Simulation summary

Task: estimate the optB88-vdW//rev-vdW-DF2 result for MoO(CH2CHCH2)* → Mo(CH2CHCH2)* + O* on Mo(111) (remark: this method puts whole depositions too far uphill).
Answer: reaction energy (each species adsorbed separately) 0.08 eV

Q: What does HSE06 on r2SCAN geometries give for an O atom (bonded to 2 In and 1 Zn; 3.78 Å from the defect) at interstitial H (charge -1; as a hydroxyl; nearest metals Zn at 2.3 Å, Ga at 2.5 Å, In at 2.7 Å, In at 3.0 Å and Ga at 3.1 Å) in amorphous multicomponent oxide with In, Ga and Zn cations in a mole ratio of 2:3:1 (remark: such values missed their lab check; a learned potential made the glass; it may ionize in a larger cell; metals trap two of the electrons, and in HSE06 such forms are almost never as stable as charge +1; includes a lasting rearrangement of the glass)?
A: The quadrupole coupling C_Q of ¹⁷O is 4.67 MHz.

Task: estimate the r2SCAN+rVV10 result for an S atom (bonded to 3 F, and to O of the surface) of intact adsorbed SF4 on bare alpha-Al2O3 (0001) (0.73 nm⁻² coverage) (remark: partly dissociated, with a bond stretched by over 18%; at best metastable, as a reacted form is lower).
Answer: shortest bond length S-F 1.54 Å, longest bond length S-F 1.80 Å, bond length S-O (to the surface) 2.04 Å and height above the adsorbate-free surface's top heavy atom 1.9 Å

Q: What does r2SCAN+rVV10 give for an O atom (in C2H5OSb; bonded to C and Sb) of the adsorbed product of the step O-H* + O-Sb(OEt)2* → (O)2Sb(OEt)* + EtOH (earlier: Sb(OEt)3 binds at O-H and loses OEt as EtOH) on amorphous SiO2 with 4.1 OH per nm² (coverage 0.69 per nm²) (remark: one small patch, and a learned potential made the glass; the surface is metastable, as it has a lower form; the product may have lower forms)?
A: The bond length O-C is 1.44 Å, the bond length O-Sb is 1.93 Å and the height above the adsorbate-free surface's top heavy atom is 2.1 Å.

Q: What does CCSD(T)//ωB97X-D3(BJ) give for the protolytic elimination of HF from RhF6 + PH3 to form Rh(PH2)F5 in the gas phase (remark: the same calculation in ωB97M-V missed its lab check on transition metals' reaction enthalpies; a species has a lower, rearranged form; a species is a high-lying quartet, not what would really form)?
A: The reaction enthalpy at 298 K is -196.7 kJ/mol.

Q: What does HSE06-D3(BJ)//r2SCAN+rVV10 give for the etch step (*N)2SiF2 + HF(g) + HF(g) → (*N)SiF3 + *NH + HF(g) (HF breaking the Si-N back bond, with a second HF as the proton's relay; once the site has reacted with 1 HF) on a-Si3N4 surface at coverages of 4.3 nm⁻² for NH2 and 4.3 nm⁻² for NH (cleavage of the 1.71 Å bond of the Si initially coordinated by F at 1.59 and 1.60 Å and N at 1.71 and 1.73 Å, cell area 1.16 nm²) (remark: not checked against measurements; a proton is already shared or passed in the adsorbed state; one patch of a glass that a learned potential made; one site of one small amorphous model; the surface is metastable, as it has a lower form)?
A: The co-adsorption energy of both molecules before reaction (negative if bound) is -1.47 eV.

Task: estimate the binary-encounter-Bethe (BEB) theory on Hartree-Fock orbitals with an ωB97M-V threshold result for gaseous MnCp(C2Me2)(CO) (name: (2-butyne)(carbonyl)(cyclopentadienyl)manganese) (remark: not checked against measurements; a ground state's spin is unsure).
Answer: total electron-impact ionization cross section at 50 eV 23.8 Å², total electron-impact ionization cross section at 70 eV 25.6 Å², total electron-impact ionization cross section at 100 eV 25.3 Å², total electron-impact ionization cross section at 200 eV 20.6 Å², total electron-impact ionization cross section at 500 eV 12.4 Å² and total electron-impact ionization cross section at 1000 eV 7.62 Å²

Q: What does r2SCAN give for antimony diffusion via vacancies in Pd2Si [P-62m, hexagonal] (on the Pd sublattice, in a pair with one Pd vacancy) (remark: this method missed its lab check; the whole cell distorts, so it may depend on the cell's size; an upper bound)?
A: The activation energy of diffusion at a fixed vacancy concentration is 0.86 eV.

Q: What does PBEsol give for the band of the antisymmetric N-H stretch of weakly hydrogen-bonded NH2 bonded to Al (2 modes per cell) at the reacting site before the step N-H* + N-Hf(NH2)3* → (N)2Hf(NH2)2* + NH3 (earlier: HfCl4 binds at N-H and loses Cl as HCl, then NH3 replaces the grafted group's Cl with NH2, releasing HCl (three times)) on saturated AlN(10-10) with one Al–NH2 bond per topmost Al and one N–H bond per topmost N (0.9 nm² surface cell) (remark: another conformer than in r2SCAN+rVV10)?
A: The harmonic wavenumber (intensity-weighted mean) is 3471 cm-1.

Task: estimate the rev-vdW-DF2 result for the reaction Zr(CH3)* → Zr* + CH3* on Al-terminated D023-ZrAl3(110) (remark: this method puts whole depositions too far uphill).
Answer: reaction energy (each species adsorbed separately) 0.36 eV

Task: estimate the PBE0-D3(BJ)/SMD//B3LYP-D4 result for H2O2-mediated oxidation of the Si-Si bond of SiH3-SiH3 (cluster model for Si) in water (2 additional explicit water molecules, 1 M etchant, stepwise oxidation) (remark: this method missed its lab check).
Answer: Gibbs energy barrier at 25 °C (largest rise from the reactants or any minimum reached first) 120.4 kJ/mol and log10 of the Eyring rate per bond in s⁻¹ (25 °C, 1 mol/L of etchant) -8.3

Q: What does ωB97X-D3(BJ) give for the reactant complex of the gas-phase oxidative addition NiCl2 + N2H4 → Ni(NH2)2Cl2 (triplet)?
A: The N-N distance (bond that the reaction breaks) is 1.43 Å, the N-N Mayer bond order (bond that the reaction breaks) is 1.07, the Ni-N distance (shorter bond that the reaction forms) is 2.04 Å, the Ni-N Mayer bond order (shorter bond that the reaction forms) is 0.50, the Ni-N distance (longer bond that the reaction forms) is 2.92 Å and the Ni-N Mayer bond order (longer bond that the reaction forms) is 0.00.

Q: What does r2SCAN + one-dimensional multiphonon theory with HSE06 coupling give for C on O's site next to Sn on Hf's site in monoclinic HfO2 [P21/c] (on the O site with 4 Hf neighbours at a mean 2.20 Å, net spin 1 μB at charge -1 and 0 μB at charge -2) (remark: one charge is never the lowest (negative U); such values missed their lab check badly, and real capture can be far faster)?
A: The direct multiphonon capture cross-section at 300 K (electron capture at charge -1) is 9.4e-22 cm².

Q: What does r2SCAN+rVV10 give for a surface Si atom (bonded to Cl, Si and Ge, and to 2 F of the adsorbate; 1.7 Å below the adsorbate-free surface's top heavy atom) beside reacted XeF2 (split into Xe (with no bond to the surface), F (on Ge and Si) and F (on Si)) on Si0.5Ge0.5(100)-(2×1), with one Cl on each dimer atom (coverage 0.82 per nm²) (remark: one random arrangement of the alloy; other products may be lower)?
A: The bond length Si-Cl is 2.04 Å, the bond length Si-Si is 2.38 Å, the bond length Si-Ge is 2.56 Å, the shortest bond length Si-F (to the adsorbate) is 1.65 Å and the longest bond length Si-F (to the adsorbate) is 1.77 Å.

Task: estimate the ωB97M(2) with measured sublimation enthalpies result for the reaction Rh(hfac)(CO)2(g) + 7/8 O2(g) → Rh(s) + 5/4 CF4(g) + 23/4 CO(g) + HF(g) (hfac: hexafluoroacetylacetonate) (remark: the same calculation in ωB97M-V missed its lab check).
Answer: reaction enthalpy at 298 K -1.83 eV

Task: estimate the r2SCAN+rVV10 + harmonic transition-state theory on rescaled r2SCAN geometries and vibrations result for phosphorus interstitial migration in Si2Ta [P6222, hexagonal] (P kicks out Si and occupies its site en route, parallel to [001], the direction of fastest transport, in 1 bar P2, dilute-solution approximation, ignoring compound precipitation) (remark: not checked against measurements; one saddle of the network is mostly a move of host atoms, with an assumed prefactor).
Answer: log10 of the permeability in atoms/(m s) (100 °C) -34.3, log10 of the permeability in atoms/(m s) (400 °C) -11.4 and log10 of the permeability in atoms/(m s) (800 °C) -0.7

Q: What does HISS give for interstitial O near the interface of amorphous ZrO2 on amorphous Al2O3 (5.3 Å into the amorphous ZrO2 from interface 1, bonded to 1 O + 2 Zr at charge +2, bonded to 3 Zr at charge -2) (remark: one site in one model; not converged with the cell's size; its depth differs with its charge; the same calculation in HSE06 missed its lab check)?
A: The transition level above valence band of amorphous ZrO2 (0/-2) is 2.24 eV.

Task: estimate the r2SCAN+rVV10 result for the reaction Si-OH + CH3OH → Si-OCH3 + H2O of one molecule with one Si-OH bond in amorphous SiO2 with one OH group per six Si atoms (Si36O75H6 model) (at the bond site of the lowest-energy saddle point identified) (remark: barely checked against measurements; the glass is a bond-switching model; probably about 0.2 eV too low, to judge by coupled cluster on molecules).
Answer: activation barrier (from the molecule's lowest state beside the bond) 0.92 eV

Q: What does r2SCAN give for H migration along the fcc Ag Σ11 (113)[1-10] symmetric tilt GB (remark: this method missed its lab check)?
A: The energy of the substitutional H above the most stable state of H there is 0.62 eV and the energy of the interstitial H above the most stable state of H there is 0.00 eV.

Q: What does r2SCAN give for Cu3Sn [Pmmn, orthorhombic] (D0a with b < c < a, relaxed shear, slip plane (001), shear direction [010])?
A: The strain energy (at 14% shear strain) is 41.2 meV/atom and the strain energy (at 17.5% shear strain) is 48.1 meV/atom.

Q: What does r2SCAN ΔSCF give for an O atom (bonded to 1 H at 0.97 Å, 1 Ti at 2.06 Å and 1 Ta at 2.13 Å; bonded to the added H; 2.0 Å into the amorphous Ta2O5 from the electrode's outer plane) at interstitial H (2.4 Å into the amorphous Ta2O5 from the electrode's outer plane) in a stack of amorphous Ta2O5 between TiN(001) electrodes with 5.2 more O per nm² (remark: atoms' shifts narrowly missed their lab check; one small model of the interface)?
A: The core-level O 1s binding-energy shift (relative to the same atom without the defect) is 1.82 eV.

Q: What does HSE06 give for H at an O vacancy near the interface of SiO2 with Si-strained Si0.75Ge0.25(001) (within Si0.75Ge0.25, 0.3 Å from interface no. 1) (remark: one site in one model; this method missed its lab check)?
A: The transition level above valence band of Si0.75Ge0.25 (+1/0) is 0.57 eV and the transition level above valence band of Si0.75Ge0.25 (0/-1) is 0.65 eV.

Task: estimate the r2SCAN+rVV10 result for a Zr adatom on W(110).
Answer: distance to the nearest W atom (at its lowest site) 2.67 Å, height above the clean surface's outermost atom (at its lowest site) 2.12 Å, Bader charge (at its lowest site) 0.89 e and magnitude of its Hirshfeld spin moment (at its lowest site) 0.70 μB

Q: What does HSE06 (partly with r2SCAN force constants) + T-matrix give for hydrogen in an interstitial position in c-BN (in the q = -1 charge state) (remark: not checked against measurements; the defect's scattering is probably a little low; a charged defect's resonance can depend on the cell's size)?
A: The lowest resonant phonon-scattering frequency (sharp or broad, from the scattering phase shifts) is 10 THz.